DFT results

LMBJ gives Cs2Cu2Cd2Se3S (Cm) a CBM effective mass of 0.40 mₑ.
SCAN+rVV10 gives 2H-copper aluminum oxide (P6$_{3}$/mmc) (+1.5% biaxial strain in the (10-10) plane) a CBM effective mass of 0.68 mₑ.
r2SCAN+D4 gives C4H4N8 (P21/c) (at 0.5 GPa) a CBM effective mass of 1.58 mₑ.
GGA-PBEsol gives InGa$_{2}$Al$_{4}$N$_{7}$ (indium gallium aluminum nitride) (R3m) a CBM effective mass of 0.26 mₑ.
WC gives Cs$_{2}$TlPO$_{4}$ (Imm2) a CBM effective mass of 0.90 mₑ.
r2SCAN-L predicts that Sr$_{3}$In$_{3}$Ge$_{2}$TaO$_{14}$ (P321) has a CBM effective mass of 0.42 mₑ.
GGA-PBEsol gives Pb$_{4}$Zr$_{3}$O$_{10}$ (lead zirconium oxide) (I4/mmm) a CBM effective mass of 0.39 mₑ.
r2SCAN+rVV10 gives B$_{2}$S$_{2}$O$_{9}$ (C2) a CBM effective mass of 0.61 mₑ.